Calculated properties

Within r²SCAN ΔSCF on r²SCAN+rVV10 geometries, an N atom (bonded to C and Ta; accepting an H bond from O) of intact adsorbed Ta(NtBu)(NMe2)3 on hydroxylated alpha-phase Al$_2$O$_3$ (0001) with 15.3 × 10¹⁴ bridging OH groups per cm² (adsorbed at an areal density of 0.73/nm²) (remark: not checked against measurements) is found to have a core-level N 1s binding-energy shift (relative to N bonded to C and Ta in gaseous Ta(NtBu)(NMe2)3) of -0.93 eV, an initial-state part of the N 1s shift (relative to N bonded to C and Ta in gaseous Ta(NtBu)(NMe2)3) of -0.07 eV and a final-state (screening) part of the N 1s shift (relative to N bonded to C and Ta in gaseous Ta(NtBu)(NMe2)3) of -0.86 eV.

Within transition-state theory with Eckart tunneling on CCSD(T)//ωB97X-D3(BJ), the gas-phase reaction In(CH$_3$)(OH)$_2$ + H$_2$O → In(OH)$_3$ + CH$_4$ (remark: the same calculation in ωB97M-V missed its lab check on rates; its basis overbinds saddles with such heavy atoms, so the barrier is probably too low) is found to have a log10(k$_∞$/cm³ molecule⁻¹ s⁻¹) at 100 °C of -24.2, a log10(k$_∞$/cm³ molecule⁻¹ s⁻¹) at 200 °C of -22.0, a log10(k$_∞$/cm³ molecule⁻¹ s⁻¹) at 300 °C of -20.5 and a log10(k$_∞$/cm³ molecule⁻¹ s⁻¹) at 400 °C of -19.4.

atomic Pt adsorbed on Si-terminated PtSi(011) (axes b < a < c) precovered with 12.7 Pt per nm² (1.58 nm² cell) was studied in rev-vdW-DF2 (remark: the surface itself rearranges; the layer rearranges into a lower form than its reference; the layer has a lower arrangement that the search missed; the layer is metastable), where its net adsorbate charge (Bader partitioning of the electron density) equals -0.39 e, its ΔΦ (after minus before adsorption) equals 0.00 eV and its highest adsorbate normal-mode frequency (harmonic approximation) equals 127 cm⁻¹.

Within DFT-HSE06, a Mn–F defect pair ($\mathrm{Mn_{Ga}}$–$\mathrm{F_{i}}$) in wurtzite gallium mononitride (charge -1, spin 2, about Cs symmetry, nucleus: Ga with 4 N at 1.96 to 2.01 Å and 1 F at 2.04 Å, 3.15 Å from the atom with the most spin, mean of 2 alike) is found to have a C$_Q$(⁶⁹Ga) of 6.72 MHz, an EFG asymmetry parameter η of 0.22, a Voronoi spin population of the atom of 0.004 electrons, an atomic s spin population ρ$_s$ (PAW sphere) of 0.001 electrons and a net p-electron spin within the atom's projector augmented-wave sphere of 0.003 electrons.

Within r²SCAN+rVV10, manganese adatom on a free-standing trigonal-prismatic (2H) WSe$_2$ monolayer (remark: not checked against measurements) is found to have a formation enthalpy of the neutral defect relative to α-Mn of 2.79 eV.

Within rev-vdW-DF2, SiHCl$_3$(ads) → SiCl$_3$(ads) + H(ads) on Si-terminated NbSi$_2$(10$\bar{1}$2), CH$_3$-precovered at 7.8 nm⁻² (surface cell area 1.53 nm²) (remark: the surface itself rearranges; the layer rearranges into a higher form than its reference, and a lower one may exist; may include a further rebuilding of the surface; the saddle is mainly another motion than the bond's breaking) is found to have a Si-H bond length in the transition state (breaking bond) of 1.54 Å, a magnitude of the TS imaginary frequency with the slab atoms held fixed of 44 cm⁻¹, a net Bader charge of the adsorbate at the transition state of -0.14 e and a zero-point energy correction to the forward activation energy of -0.05 eV.

the reaction Ir(hfac)(CO)2(g) + 5/2 N2H4(g) → Ir(s) + 2 CO2(g) + 5 HCN(g) + 6 HF(g) (hfac: hexafluoroacetylacetonate) was studied in CCSD(T) with measured sublimation enthalpies, where its ΔH$_{rxn}$(298 K) equals -1.21 eV.

Within PBEsol + Landauer transport, interstitial C at the Σ5 (310)[001] symmetric tilt grain boundary in θ-CuAl2 (solute coverage 2.2 atoms/nm²) (remark: the same calculation in r2SCAN missed its lab check on pure metals' clean boundaries; may include another fault beside the boundary; may not be converged) is found to have an excess specific resistance relative to the clean boundary of 0.384 fΩ m², an areal resistance of 0.831 fΩ m², a ⟨R⟩, average electron reflection probability of 44.3 % and a G/A (Landauer) of 0.5328 ×10¹⁵ S/m².